When a bilayer of GaSe-type Ga2SSe (Se-Ga-Ga-S from the bottom) on GaSe in AbbA BaaB stacking (sites lettered from the bottom, anions in capitals, strained to a common lattice) is calculated with rev-vdW-DF2 (remark: not checked against measurements; sensitive to the choice of valence shells), the interlayer spacing between the facing atomic planes is 3.262 Å.

When an antiparallel bilayer of CdI2-type PbBr2 in AbC AcB stacking (sites lettered from the bottom, anions in capitals) is calculated with DFT-LDA (remark: not checked against measurements), the interlayer spacing between the facing atomic planes is 2.765 Å, the electrostatic potential step (vacuum above minus below) is -33.0 mV, the interlayer shear mode of rigid layers is 14.8 cm-1, the interlayer breathing mode of rigid layers is 24.6 cm-1 and the mean electrostatic potential at the upper layer's atoms minus the lower's is -36.9 mV.

We ran rev-vdW-DF2 on a bilayer of GaSe-type GaInS2 (S-Ga-In-S from the bottom) on GaSe in AbbA BaaB stacking (sites lettered from the bottom, anions in capitals, strained to a common lattice) (remark: not checked against measurements; sensitive to the choice of valence shells) and found that its interlayer spacing between the facing atomic planes is 3.185 Å.

We ran r2SCAN+rVV10 on a 2-QL In2S3 film (α-In2Se3 prototype) with AbBcA–BaCcB stacking and an octahedral–octahedral interface (at -2% biaxial strain, sites lettered from the bottom, anions in capitals) (remark: not checked against measurements; a layer's own planes slip at some shifts, so it may keep its form only by symmetry) and found that its interlayer spacing between the facing atomic planes is 3.029 Å, its electrostatic potential step (vacuum above minus below) is 0.8 mV, its interlayer shear mode of rigid layers is 14.2 cm-1, its interlayer breathing mode of rigid layers is 25.3 cm-1, its mean electrostatic potential at the upper layer's atoms minus the lower's is 0.6 mV and its electron transfer from the lower layer to the upper is -0.27 ×10¹² cm⁻².

We ran DFT-LDA on a bilayer of HfSSe (S-Hf-Se from the bottom) in AbC AbC stacking (sites lettered from the bottom, anions in capitals) (remark: not checked against measurements) and found that its interlayer spacing between the facing atomic planes is 2.837 Å, its electrostatic potential step (vacuum above minus below) is -63.8 mV, its interlayer shear mode of rigid layers is 17.4 cm-1 and its interlayer breathing mode of rigid layers is 33.1 cm-1.

When a bilayer of BiTeI (Te-Bi-I from the bottom) in AbC AbC stacking (sites lettered from the bottom, anions in capitals) is calculated with r2SCAN+rVV10, the interlayer spacing between the facing atomic planes is 3.290 Å, the interlayer shear mode of rigid layers is 11.6 cm-1 and the interlayer breathing mode of rigid layers is 20.5 cm-1.

When a parallel bilayer of MoGe2N4 in AbBcBbA BcCaCcB stacking (sites lettered from the bottom, anions in capitals) is calculated with DFT-LDA (remark: not checked against measurements), the interlayer spacing between the facing atomic planes is 2.847 Å, the electrostatic potential step (vacuum above minus below) is 119.6 mV, the interlayer shear mode of rigid layers is 16.4 cm-1, the interlayer breathing mode of rigid layers is 25.1 cm-1 and the mean electrostatic potential at the upper layer's atoms minus the lower's is 118.0 mV.

We ran optB86b-vdW on a stack of two WSSe monolayers with opposing dipoles (S-W-Se/Se-W-S) in the AbA BcB arrangement (at -4% biaxial strain, sites lettered from the bottom, anions in capitals) (remark: not checked against measurements; sensitive to the choice of valence shells) and found that its interlayer spacing between the facing atomic planes is 3.303 Å.

When a bilayer of PtSSe (S-Pt-Se from the bottom) in AbC AbC stacking (sites lettered from the bottom, anions in capitals) is calculated with optB86b-vdW (remark: not checked against measurements; sensitive to the choice of valence shells), the interlayer spacing between the facing atomic planes is 2.553 Å.

When a bilayer of SnSSe (S-Sn-Se from the bottom) on GaSe in AbbA BaC stacking (sites lettered from the bottom, anions in capitals, strained to a common lattice) is calculated with rev-vdW-DF2 (remark: not checked against measurements; sensitive to the choice of valence shells), the interlayer spacing between the facing atomic planes is 3.072 Å.

When a bilayer of GaSe-type GaInSe2 (Se-In-Ga-Se from the bottom) on ZrSe2 in AbC AbbA stacking (sites lettered from the bottom, anions in capitals, strained to a common lattice) is calculated with DFT-LDA (remark: not checked against measurements), the interlayer spacing between the facing atomic planes is 2.853 Å, the electrostatic potential step (vacuum above minus below) is 353.7 mV, the interlayer shear mode of rigid layers is 16.4 cm-1 and the interlayer breathing mode of rigid layers is 30.9 cm-1.

We ran r2SCAN+rVV10 on monolayer MgCl2 on monolayer PtSe2 (parallel, AbC AbC stacking) (sites lettered from the bottom, anions in capitals, strained to a common lattice) (remark: not checked against measurements) and found that its interlayer spacing between the facing atomic planes is 3.207 Å, its electrostatic potential step (vacuum above minus below) is 193.7 mV, its interlayer shear mode of rigid layers is 16.9 cm-1, its interlayer breathing mode of rigid layers is 32.5 cm-1 and its electron transfer from the lower layer to the upper is -4.77 ×10¹² cm⁻².

When a stack of two MoSSe monolayers with opposing dipoles (S-Mo-Se/Se-Mo-S) in the AbA BcB arrangement (under a vertical pressure of 8 GPa, sites lettered from the bottom, anions in capitals) is calculated with optB86b-vdW (remark: not checked against measurements; sensitive to the choice of valence shells), the interlayer spacing between the facing atomic planes is 2.697 Å.

We ran DFT-LDA on a bilayer of α-In2Se3-type Al2Se3 (fourfold side down) on α-In2Se3-type Al2Se3 (fourfold side up) in AcBbA BaAcB stacking (sites lettered from the bottom, anions in capitals) (remark: not checked against measurements) and found that its interlayer spacing between the facing atomic planes is 3.226 Å, its interlayer shear mode of rigid layers is 12.6 cm-1 and its interlayer breathing mode of rigid layers is 25.5 cm-1.

When a bilayer of GaSe-type GaInS2 (S-In-Ga-S from the bottom) on HfSe2 in AbC AbbA stacking (sites lettered from the bottom, anions in capitals, strained to a common lattice) is calculated with optB86b-vdW (remark: not checked against measurements; sensitive to the choice of valence shells), the interlayer spacing between the facing atomic planes is 2.991 Å.